Crystal	Space group	Case	Method	Remark	Result
Ga$_{2}$GeTe$_{4}$	C2/m, monoclinic	-	TM	doubtful: it includes the strain energy of another functional's geometry	E$_{f}$ -0.14 eV atom⁻¹
barium cyanamide	R$\bar{3}$m, rhombohedral	biaxially strained by -1% in the (0001) plane	PBEsol	-	strain energy 1.047 meV atom⁻¹; ⟨σ$_{∥}$⟩ (tension positive) -0.734 GPa